1. In3Ga2AlN6 (space group P3m1): PBE0@PBE theoretical E<sub>g</sub> 2.13 eV
2. HfNbGe<sub>4</sub> (space group F222): PET-MAD-S 1.6 (machine-learned potential) average volume per atom 16.8 Å³ per atom